Calculated properties

When Ga2 La1 (P6/mmm) (r²SCAN geometry) is calculated with HSE06 + Boltzmann transport with a constant relaxation time (remark: the same calculation in r2SCAN missed its lab check on Hall coefficients for a constant mean free path; the lattice has imaginary phonons at 295 K in one or more functionals; a component's sign depends on the scattering that is assumed), the low-field ordinary Hall constant at 295 K for a field applied along the a direction (positive if hole-like) is 2.73 ×10⁻¹⁰ m³/C, the low-field ordinary Hall coefficient RH at 295 K for B ∥ c is 2.86 ×10⁻¹⁰ m³/C and the orientation-averaged normal Hall coefficient at 295 K (low field, negative for n-type conduction) is 2.77 ×10⁻¹⁰ m³/C. When Ge2 Ni1 Sr1 (Cmcm) (DFT-r2SCAN optimised structure, c0 < a0 < b0) is calculated with LAK + Boltzmann transport with a constant relaxation time (remark: the same calculation in r2SCAN missed its lab check on Hall coefficients for a constant mean free path; a component's sign depends on the scattering that is assumed; so anisotropic that a polycrystal's value can lie far from the mean), the low-field ordinary Hall constant at 295 K for a field applied along the a direction (positive if hole-like) is 3.12 ×10⁻¹⁰ m³/C, the low-field ordinary Hall constant at 295 K for a field applied along the b direction (positive if hole-like) is 0.757 ×10⁻¹⁰ m³/C, the low-field ordinary Hall coefficient RH at 295 K for B ∥ c is -0.109 ×10⁻¹⁰ m³/C and the orientation-averaged normal Hall coefficient at 295 K (low field, negative for n-type conduction) is 1.26 ×10⁻¹⁰ m³/C. When As3 Sn4 (R-3m) (r²SCAN geometry) is calculated with LAK + Boltzmann transport with a constant relaxation time (remark: the same calculation in r2SCAN missed its lab check on Hall coefficients for a constant mean free path; without dispersion, so weakly bound layers or chains may lie too far apart; the mean Hall coefficient's sign depends on the scattering that is assumed), the low-field ordinary Hall constant at 295 K for a field applied along the a direction (positive if hole-like) is -2.22 ×10⁻¹⁰ m³/C, the low-field ordinary Hall coefficient RH at 295 K for B ∥ c is -3.31 ×10⁻¹⁰ m³/C and the orientation-averaged normal Hall coefficient at 295 K (low field, negative for n-type conduction) is -2.58 ×10⁻¹⁰ m³/C. When C2 Ni1 Y1 (Amm2) (r2SCAN-optimized geometry with lattice parameters a < b < c) is calculated with PBEsol + Boltzmann transport with a constant relaxation time (remark: the same calculation in r2SCAN missed its lab check on Hall coefficients for a constant mean free path; the lattice has imaginary phonons at 295 K in one or more functionals; a component's sign depends on the scattering that is assumed; so anisotropic that a polycrystal's value can lie far from the mean), the low-field ordinary Hall constant at 295 K for a field applied along the a direction (positive if hole-like) is 27.8 ×10⁻¹⁰ m³/C, the low-field ordinary Hall constant at 295 K for a field applied along the b direction (positive if hole-like) is 1.22 ×10⁻¹⁰ m³/C, the low-field ordinary Hall coefficient RH at 295 K for B ∥ c is 1.04 ×10⁻¹⁰ m³/C and the orientation-averaged normal Hall coefficient at 295 K (low field, negative for n-type conduction) is 10.0 ×10⁻¹⁰ m³/C. When B4 V3 (Immm) (r2SCAN-optimized geometry with lattice parameters a < b < c) is calculated with HSE06 + Boltzmann transport with a constant mean free path (remark: the same calculation in r2SCAN missed its lab check), the low-field ordinary Hall constant at 295 K for a field applied along the a direction (positive if hole-like) is -2.07 ×10⁻¹⁰ m³/C, the low-field ordinary Hall constant at 295 K for a field applied along the b direction (positive if hole-like) is -0.432 ×10⁻¹⁰ m³/C, the low-field ordinary Hall coefficient RH at 295 K for B ∥ c is -1.93 ×10⁻¹⁰ m³/C and the orientation-averaged normal Hall coefficient at 295 K (low field, negative for n-type conduction) is -1.48 ×10⁻¹⁰ m³/C. When Au4 K1 Sn6 (Fddd) (r2SCAN-optimized geometry with lattice parameters a < b < c) is calculated with LAK + Boltzmann transport with a constant relaxation time (remark: the same calculation in r2SCAN missed its lab check on Hall coefficients for a constant mean free path; so anisotropic that a polycrystal's value can lie far from the mean), the low-field ordinary Hall constant at 295 K for a field applied along the a direction (positive if hole-like) is 9.15 ×10⁻¹⁰ m³/C, the low-field ordinary Hall constant at 295 K for a field applied along the b direction (positive if hole-like) is 9.70 ×10⁻¹⁰ m³/C, the low-field ordinary Hall coefficient RH at 295 K for B ∥ c is 1.52 ×10⁻¹⁰ m³/C and the orientation-averaged normal Hall coefficient at 295 K (low field, negative for n-type conduction) is 6.79 ×10⁻¹⁰ m³/C. We ran PBEsol + Boltzmann transport with a constant mean free path on Ca3 Pd2 (R-3) (r²SCAN geometry) (remark: the same calculation in r2SCAN missed its lab check; a component's sign depends on the scattering that is assumed) and found that its low-field ordinary Hall constant at 295 K for a field applied along the a direction (positive if hole-like) is 0.653 ×10⁻¹⁰ m³/C, its low-field ordinary Hall coefficient RH at 295 K for B ∥ c is -5.88 ×10⁻¹⁰ m³/C and its orientation-averaged normal Hall coefficient at 295 K (low field, negative for n-type conduction) is -1.52 ×10⁻¹⁰ m³/C. When Ni2 Sc3 Si3 (Cmcm) (r2SCAN-optimized geometry with lattice parameters a < b < c) is calculated with r2SCAN + Boltzmann transport with a constant relaxation time (remark: this method missed its lab check on Hall coefficients for a constant mean free path), the low-field ordinary Hall constant at 295 K for a field applied along the a direction (positive if hole-like) is -5.31 ×10⁻¹⁰ m³/C, the low-field ordinary Hall constant at 295 K for a field applied along the b direction (positive if hole-like) is 4.80 ×10⁻¹⁰ m³/C, the low-field ordinary Hall coefficient RH at 295 K for B ∥ c is 10.0 ×10⁻¹⁰ m³/C and the orientation-averaged normal Hall coefficient at 295 K (low field, negative for n-type conduction) is 3.17 ×10⁻¹⁰ m³/C. When B2 TiOs is calculated with r2SCAN + Boltzmann transport with electron-phonon scattering (remark: this method missed its lab check on Hall coefficients for a constant mean free path), the ordinary RH at 295 K (low-field limit, negative if electron-like) is 13.3 ×10⁻¹⁰ m³/C and the lattice-scattering-limited Hall mobility at 295 K is 310 cm2/V·s. We ran r2SCAN + Boltzmann transport with a constant mean free path on B2 ScAg (Pm-3m) (r2SCAN structure) (remark: this method missed its lab check) and found that its ordinary RH at 295 K (low-field limit, negative if electron-like) is 0.524 ×10⁻¹⁰ m³/C. When LaCu2 (P6/mmm) is calculated with PBEsol + Boltzmann transport with electron-phonon scattering (remark: the same calculation in r2SCAN missed its lab check on Hall coefficients for a constant mean free path), the low-field ordinary Hall constant at 295 K for a field applied along the a direction (positive if hole-like) is -0.774 ×10⁻¹⁰ m³/C, the low-field ordinary Hall coefficient RH at 295 K for B ∥ c is -0.910 ×10⁻¹⁰ m³/C, the orientation-averaged normal Hall coefficient at 295 K (low field, negative for n-type conduction) is -0.819 ×10⁻¹⁰ m³/C and the phonon-limited Hall mobility at 295 K from direction-averaged transport coefficients is 4.7 cm2/V·s. When Au2 Ge2 Sr1 (I4/mmm) (r²SCAN geometry) is calculated with r2SCAN + spin-orbit coupling + Boltzmann transport with a constant relaxation time (remark: the same calculation in r2SCAN missed its lab check on Hall coefficients for a constant mean free path), the low-field ordinary Hall constant at 295 K for a field applied along the a direction (positive if hole-like) is 2.50 ×10⁻¹⁰ m³/C, the low-field ordinary Hall coefficient RH at 295 K for B ∥ c is -1.41 ×10⁻¹⁰ m³/C and the orientation-averaged normal Hall coefficient at 295 K (low field, negative for n-type conduction) is 1.20 ×10⁻¹⁰ m³/C.